Calculated properties

- BaSr3Mg2As4 (space group Cm): HSE06 (remark: doubtful: it includes the strain energy of another functional's geometry) Ba2MgAs2–Sr2MgAs2 mixing energy (Cmc21 endmembers as reference) 15.89 meV atom⁻¹